Computed values

ZnInGeAs3 in C2221 was studied in r2SCAN+rVV10, where its crystal density equals 5.47 g/cm³, its decomposition energy ΔEd (compound minus competing phases) equals 25 meV atom⁻¹ and its E_coh per atom equals 3.16 eV/atom. Within DFT-r2SCAN, magnesium tungstate in Cmmm, orthorhombic is found to have a crystal density of 6.81 g/cm³, a decomposition energy ΔEd (compound minus competing phases) of 149 meV atom⁻¹ and an E_coh per atom of 6.01 eV/atom. As measured, MgWO4 (P2/c) has a density of 6.89 g/cm³. Within r2SCAN+rVV10, Ca2PbO4 in Pbam is found to have a crystal density of 6.10 g/cm³, a decomposition energy ΔEd (compound minus competing phases) of -46 meV atom⁻¹ and an E_coh per atom of 5.11 eV/atom. CsZnBi2 in I4/mmm was studied in DFT-r2SCAN, where its crystal density equals 6.79 g/cm³, its decomposition energy ΔEd (compound minus competing phases) equals 42 meV atom⁻¹, its E_coh per atom equals 1.93 eV/atom and its electronic density of states at the Fermi level N(EF) equals 0.34 per eV per atom. Within DFT-r2SCAN, KVWO6 in Cc is found to have a crystal density of 4.65 g/cm³, a decomposition energy ΔEd (compound minus competing phases) of 16 meV atom⁻¹ and an E_coh per atom of 5.81 eV/atom. Within DFT-r2SCAN, TiFe₃Si₂ in P3̄m1, trigonal is found to have a crystal density of 6.91 g/cm³, a decomposition energy ΔEd (compound minus competing phases) of 5 meV atom⁻¹ and an E_coh per atom of 5.12 eV/atom. Within r2SCAN+rVV10, Li₃Ti₄Ni₄In₃Sn in R3m, rhombohedral is found to have a crystal density of 6.83 g/cm³, a decomposition energy ΔEd (compound minus competing phases) of 53 meV atom⁻¹ and an E_coh per atom of 4.10 eV/atom. Within DFT-r2SCAN, RuOsGa₂Al₂ in P4mm, tetragonal is found to have a crystal density of 9.66 g/cm³, a decomposition energy ΔEd (compound minus competing phases) of 53 meV atom⁻¹, an E_coh per atom of 5.03 eV/atom and an electronic density of states at the Fermi level N(EF) of 0.02 per eV per atom. ZnSi₂PN₅ in P2₁, monoclinic was studied in DFT-r2SCAN, where its crystal density equals 3.87 g/cm³, its decomposition energy ΔEd (compound minus competing phases) equals 137 meV atom⁻¹ and its E_coh per atom equals 5.04 eV/atom. Within DFT-r2SCAN, Cd₂SnTe₃ in R3m, rhombohedral is found to have a crystal density of 5.76 g/cm³, a decomposition energy ΔEd (compound minus competing phases) of 30 meV atom⁻¹ and an E_coh per atom of 2.47 eV/atom. Within DFT-r2SCAN, AgCdP in F4̄3m, cubic is found to have a crystal density of 6.86 g/cm³, a decomposition energy ΔEd (compound minus competing phases) of 127 meV atom⁻¹, an E_coh per atom of 2.45 eV/atom and an electronic density of states at the Fermi level N(EF) of 0.02 per eV per atom. Within r2SCAN+rVV10, Sr₂BiF₂ in I4/mmm, tetragonal is found to have a crystal density of 5.99 g/cm³, a decomposition energy ΔEd (compound minus competing phases) of -9 meV atom⁻¹, an E_coh per atom of 4.64 eV/atom and an electronic density of states at the Fermi level N(EF) of 0.14 per eV per atom. Li₃Y₄MgSn₄Bi₄ in P4̄m2, tetragonal was studied in r2SCAN+rVV10, where its crystal density equals 7.01 g/cm³, its decomposition energy ΔEd (compound minus competing phases) equals 65 meV atom⁻¹, its E_coh per atom equals 3.70 eV/atom and its electronic density of states at the Fermi level N(EF) equals 0.40 per eV per atom. Mg₄Ni₆Ge₂AsO₁₆ in R3m, rhombohedral was studied in r2SCAN+U, where its crystal density equals 5.29 g/cm³, its decomposition energy ΔEd (compound minus competing phases) equals 69 meV atom⁻¹ and its electronic density of states at the Fermi level N(EF) equals 0.28 per eV per atom. manganese bismuth telluride in R3̄m, rhombohedral was studied in r2SCAN+rVV10, where its crystal density equals 7.30 g/cm³, its decomposition energy ΔEd (compound minus competing phases) equals 12 meV atom⁻¹ and its E_coh per atom equals 2.99 eV/atom. Within DFT-r2SCAN, Hf₂TlC in R3̄m, rhombohedral is found to have a crystal density of 13.43 g/cm³, an E_coh per atom of 6.31 eV/atom and an electronic density of states at the Fermi level N(EF) of 0.238 per eV per atom. In the lab, Hf2TlC (M2AX (211 MAX phase), P63/mmc) shows a density of 13.65 g/cm³ (theoretical density from lattice parameters). Y₂ScAlO in P4/mmm, tetragonal was studied in DFT-r2SCAN, where its crystal density equals 4.49 g/cm³, its decomposition energy ΔEd (compound minus competing phases) equals 14 meV atom⁻¹, its E_coh per atom equals 5.24 eV/atom and its electronic density of states at the Fermi level N(EF) equals 0.71 per eV per atom. CaNb2O6 in C2/m was studied in r2SCAN+U, where its crystal density equals 4.31 g/cm³ and its decomposition energy ΔEd (compound minus competing phases) equals 16 meV atom⁻¹. In the lab, CaNb2O6 (Pbcn) shows a density of 4.76 g/cm³ (from XRD lattice parameters). Within DFT-r2SCAN, Ga₃AsS₃ in Pmm2, orthorhombic is found to have a crystal density of 4.00 g/cm³, a decomposition energy ΔEd (compound minus competing phases) of 19 meV atom⁻¹ and an E_coh per atom of 3.58 eV/atom. Within DFT-r2SCAN, LiAlSi₃C₄ in Pmn2₁, orthorhombic is found to have a crystal density of 3.05 g/cm³, a decomposition energy ΔEd (compound minus competing phases) of 141 meV atom⁻¹ and an E_coh per atom of 5.65 eV/atom. Within r2SCAN+rVV10, CsNaGd₂S₄ in R3̄m, rhombohedral is found to have a crystal density of 4.79 g/cm³, a decomposition energy ΔEd (compound minus competing phases) of 4 meV atom⁻¹ and an E_coh per atom of 4.97 eV/atom. Within DFT-r2SCAN, BaMgZn₄ in P6/mmm, hexagonal is found to have a crystal density of 5.31 g/cm³, a decomposition energy ΔEd (compound minus competing phases) of -19 meV atom⁻¹, an E_coh per atom of 1.84 eV/atom and an electronic density of states at the Fermi level N(EF) of 0.42 per eV per atom. MgIn in I4₁/a, tetragonal was studied in DFT-r2SCAN, where its crystal density equals 4.81 g/cm³, its decomposition energy ΔEd (compound minus competing phases) equals 41 meV atom⁻¹, its E_coh per atom equals 2.15 eV/atom and its electronic density of states at the Fermi level N(EF) equals 0.33 per eV per atom. delafossite CuCoO₂ was studied in r2SCAN+U+rVV10, where its crystal density equals 6.60 g/cm³ and its decomposition energy ΔEd (compound minus competing phases) equals -9 meV atom⁻¹.